1. Li$_2$AgSb (100)/SnO$_2$ (110), fit 2: r2SCAN+rVV10 with HSE06 band edges valence-band offset (Li$_2$AgSb minus SnO$_2$) 3.94 eV, conduction-band offset (Li$_2$AgSb minus SnO$_2$) 1.76 eV
2. P-3m1 HfS2(0001) on R3m KNO3(11-20): r2SCAN+rVV10 with HSE06 band edges valence-band offset (HfS$_2$ minus KNO$_3$) 0.786 eV, conduction-band offset (HfS$_2$ minus KNO$_3$) -2.42 eV